Simulation summary

[r2SCAN] La₄Al₃ (I4/mmm): shear modulus G = 25 GPa, modulus of elasticity = 61 GPa
[r2SCAN+U] VO₂ (I4/m): shear modulus G = 51 GPa, modulus of elasticity = 137 GPa
[PBEsol] NiBeSi (Pnma): shear modulus G = 86 GPa, modulus of elasticity = 223 GPa
[r2SCAN] SnSi2O6 (C2/c): shear modulus G = 66 GPa, modulus of elasticity = 165 GPa
[r2SCAN] Ti₂B₂C (Cmcm): shear modulus G = 233 GPa, modulus of elasticity = 540 GPa
[r2SCAN] ordered Hg₀.₅Zn₀.₅I₂ (I4₁cd): shear modulus G = 4 GPa, modulus of elasticity = 11 GPa
[r2SCAN] Be₄B₆O₁₂S (P6₃mc): shear modulus G = 121 GPa, modulus of elasticity = 298 GPa
[r2SCAN] Li₃Ag₅Si₄P₈ (P2): shear modulus G = 36 GPa, modulus of elasticity = 94 GPa
[r2SCAN+U] BaNi₄O₈ (P3̄m1): shear modulus G = 43 GPa, modulus of elasticity = 112 GPa
[PBEsol] ScWC2 (I41/amd): shear modulus G = 206 GPa, modulus of elasticity = 497 GPa
[r2SCAN] MgSi₈N₁₀ (C2/m): shear modulus G = 53.7 GPa, modulus of elasticity = 127 GPa
[r2SCAN] CuIn₂S₄ (Fd3̄m): shear modulus G = 29 GPa, modulus of elasticity = 78 GPa
[r2SCAN] Hf₃TaNi₂ (Fd3̄m): shear modulus G = 53 GPa, modulus of elasticity = 144 GPa
[r2SCAN] Pd₅SnGe₂ (I4/mcm): shear modulus G = 37 GPa, modulus of elasticity = 102 GPa
[r2SCAN] PaOs₃B (Pm3̄m): shear modulus G = 145 GPa, modulus of elasticity = 373 GPa
[r2SCAN+rVV10] CdIn₅S₈ (F4̄3m): shear modulus G = 14 GPa, modulus of elasticity = 40 GPa
[r2SCAN+rVV10] Pt₅Hf₄SnS₂₀ (P2/m): shear modulus G = 30 GPa, modulus of elasticity = 73 GPa
[r2SCAN+D4] NbZnSi (Cmcm): shear modulus G = 75 GPa, modulus of elasticity = 191 GPa
[PBEsol] TiTaN₂ (P6₃/mmc): shear modulus G = 184 GPa, modulus of elasticity = 466 GPa
[r2SCAN] Zn₂Ga₂O₅ (R3m): shear modulus G = 53 GPa, modulus of elasticity = 145 GPa
[r2SCAN+U] LiCrO₂ (Fd3̄m): shear modulus G = 92 GPa, modulus of elasticity = 229 GPa
[r2SCAN] Li₂BaY₂Sc₂Te₆ (R3̄m): shear modulus G = 23 GPa, modulus of elasticity = 59 GPa
[r2SCAN+rVV10] Lu₂TeS₂ (Immm): shear modulus G = 30 GPa, modulus of elasticity = 77 GPa
[r2SCAN+rVV10] Mg₂HgZnSe₄ (I4̄2m): shear modulus G = 18 GPa, modulus of elasticity = 49 GPa